When the aqueous equilibrium [CoF3(H2O)2]⁻ + F⁻ ⇌ [CoF4]²⁻ + 2 H2O is calculated with PBE0-D3(BJ)/SMD//B3LYP-D4 with no outer waters (remark: the same calculation in ωB97M-V/SMD missed its lab check; the method's mean absolute error on like measurements is 8.8 log units), the log10 of the binding constant at 25 °C is 11.3.
We ran r2SCAN-D4/SMD//B3LYP-D4 with no outer waters on the aqueous equilibrium [GaCl5]²⁻ + Cl⁻ ⇌ [GaCl6]³⁻ (remark: the same calculation in ωB97M-V/SMD missed its lab check; the method's mean absolute error on like measurements is 8.8 log units) and found that its log10 of the binding constant at 25 °C is -9.5.
When the reaction [Ni(H$_{2}$O)$_{6}$]²⁺ + C$_{6}$H$_{15}$NO$_{3}$ ⇌ [Ni(C$_{6}$H$_{15}$NO$_{3}$)(H$_{2}$O)$_{2}$]²⁺ + 4 H$_{2}$O in aqueous solution (ligand, in any protonation state: triethanolamine) is calculated with PBE0-D3(BJ)/SMD//B3LYP-D4 with no outer waters (remark: the same calculation in ωB97M-V/SMD missed its lab check; the method's mean absolute error on like measurements is 8.8 log units), the log10 of the binding constant at 25 °C is 11.4.
When the binding of HO$_{2}$⁻ to [Co(H$_{2}$O$_{2}$)(O$_{2}$)(H$_{2}$O)$_{4}$]⁺ in water to form [Co(HO$_{2}$)(H$_{2}$O$_{2}$)(O$_{2}$)(H$_{2}$O)$_{3}$] and H$_{2}$O (ligand, in any protonation state: peroxide) is calculated with ωB97M-V/SMD//B3LYP-D4 with 12 explicit outer waters (remark: this method missed its lab check; the method's mean absolute error on like measurements is 1.8 log units; a ligand is largely a radical, so the oxidation state is only formal), the log10 of the binding constant at 25 °C is 1.9 and the standard Gibbs energy of reaction at 25 °C is -10.6 kJ/mol.
We ran PBE0-D3(BJ)/SMD//B3LYP-D4 with 12 explicit outer waters on the aqueous complexation reaction [Ga(H$_{2}$O)$_{6}$]³⁺ + C$_{5}$HF$_{6}$O$_{2}$⁻ = [Ga(C$_{5}$HF$_{6}$O$_{2}$)(H$_{2}$O)$_{4}$]²⁺ + 2 H$_{2}$O (ligand, in any protonation state: hexafluoroacetylacetonate) (remark: the same calculation in ωB97M-V/SMD missed its lab check; the method's mean absolute error on like measurements is 2.2 log units) and found that its log10 of the binding constant at 25 °C is 2.9.
When the aqueous complexation reaction [Cr(NH$_{3}$)$_{3}$(H$_{2}$O)$_{3}$]3+ + NH$_{3}$ = [Cr(NH$_{3}$)$_{4}$(H$_{2}$O)$_{2}$]3+ + H$_{2}$O is calculated with ωB97M-V/C-PCM//B3LYP-D4 with no outer waters (remark: the same calculation in ωB97M-V/SMD missed its lab check), the log10 of the binding constant at 25 °C is 7.0.
When the binding of CH$_{3}$O$_{3}$S⁻ to [Cu(H$_{2}$O)$_{4}$]⁺ in water to form [Cu(CH$_{3}$O$_{3}$S)(H$_{2}$O)$_{3}$] and H$_{2}$O (ligand, in any protonation state: methanesulfonate) is calculated with ωB97M-V/SMD//B3LYP-D4 with no outer waters (remark: this method missed its lab check; the method's mean absolute error on like measurements is 8.1 log units), the log10 of the binding constant at 25 °C is 0.1 and the standard Gibbs energy of reaction at 25 °C is -0.7 kJ/mol.
When the ligand exchange reaction [Pd(NH$_{3}$)$_{3}$(H$_{2}$O)]²⁺ + NH$_{3}$ → [Pd(NH$_{3}$)$_{4}$]²⁺ + H$_{2}$O in water is calculated with DLPNO-CCSD(T)/CBS//B3LYP-D4 plus ωB97M-V/SMD solvation with no outer waters (remark: the same calculation in ωB97M-V/SMD missed its lab check; the method's mean absolute error on like measurements is 9.5 log units), the log10 of the binding constant at 25 °C is 10.1.